First-principles data

crystal  space group  theory  shear modulus G [GPa]  Young modulus [GPa]  Poisson's ratio ν  density [g/cc]  modulus of hydrostatic compression [GPa]  A^U  experiment
BaMnRhAs$_2$  I-4m2  r2SCAN  31.6  81.5  0.29  6.78  65.0  0.48  -
La$_6$ScZn$_2$  C2/m  r2SCAN  16.0  41.5  0.29  6.07  33.7  0.49  -
Y$_2$(SO$_4$)$_3$  C2/c  r2SCAN  35.4  90.8  0.28  3.44  66.2  0.74  Y2(SO4)3 (phase not stated): density = 2.61 g/cm³
CaCu$_3$Cr$_2$Sb$_2$O$_{12}$  Pn-3  r2SCAN+U  112  285  0.27  6.17  210  0.12  -
Y$_2$AuGe  Amm2  r2SCAN  49.4  125  0.26  7.82  86.9  0.40  -
cubic CsHgCl3  Pm-3m  r2SCAN+rVV10  14.1  37.5  0.33  4.96  37.3  0.22  -
YBe$_2$B$_4$O$_8$(BO$_3$)  Pna2$_1$  r2SCAN  60.8  155  0.28  3.03  114  0.30  -
Rh$_2$PtGa$_2$  P-3m1  r2SCAN  59.2  160  0.35  11.8  184  0.23  -
Sr$_2$Pd$_3$O$_8$  R-3m  r2SCAN  40.5  109  0.35  5.69  119  0.54  -
Cu$_7$Ag  P4/mmm  r2SCAN  47.7  130  0.36  9.39  151  2.4  -
ZrTiAu$_6$  C2/m  r2SCAN  39.1  108  0.38  15.5  157  2.0  -
Ta$_2$FeAl$_3$  P6$_3$/mmc  r2SCAN  124  299  0.21  9.29  172  0.00  -
VGe$_2$  Fddd  r2SCAN  64.2  165  0.29  6.91  129  0.25  -
Rb$_2$HgF$_4$  I4/mmm  r2SCAN  11.8  32.1  0.36  5.15  37.7  1.4  -
W$_5$MoAl$_2$  P-4m2  r2SCAN  150  378  0.26  14.5  262  0.25  -
LiLa$_5$Si$_4$ON$_{10}$  P1  r2SCAN  77.2  196  0.27  5.60  141  0.29  -